With ωB97M-V//ωB97X-D3(BJ), we obtain for the gas-phase dissociation ZnEt(iPr)⁻ → ZnEt + iPr⁻ (remark: not checked against measurements; more diffuse functions might bind the anion more; the ion is at best metastable) a ΔE_diss(0 K) of 2.44 eV. Calculations on oxidative attack by aqueous H₂O₂ on the Ge–H bond of the Ge model cluster Ge(GeH₃)₃-H (+3 explicit H2O, 1 M etchant, 1-step oxidation) with ωB97M-V/SMD//B3LYP-D4 (remark: this method missed its lab check) yield a G_rel of the reactant complex (RC) at 25 °C, with the infinitely separated reactants set to zero of 27.9 kJ mol⁻¹ and a Gibbs free energy of the product complex relative to the separated reactants at 25 °C of -333.6 kJ mol⁻¹. Calculations on the reaction Si-Si + H2O → Si-OH + H-Si of one molecule with one Si-Si bond in a-Si:H with 10 at.% H (H₁₂Si₁₀₈ model) (at one 2.43 Å bond picked for a low transition state and for a low product, with the attacked Si bonded to 4 Si, and the leaving Si to 4 Si at angles of 62°, 91° and 119° to the bond) with transition-state theory on r2SCAN+rVV10 (remark: not checked against measurements; a learned potential made the glass; may be several orders of magnitude too high; the highest of 2 saddles; no tunnelling or back reaction) yield a log10 of the rate constant in s⁻¹ from the pre-reaction complex at 25 °C of 2.9. Calculations on oxygen vacancy in amorphous In–Ga–Zn–O (In:Ga:Zn = 5:1:3) (168-atom model no. 2, EF = E_CBM, chemical potential from ½O₂) with HSE06 (relaxed in HSE06) (remark: a learned potential made the glass; not checked against measurements) yield a formation energy E^f[X^q] of the lowest-energy site, q = +2 of 1.60 eV and a formation energy E^f[X^q] of the lowest-energy site, q = 0 of 2.27 eV.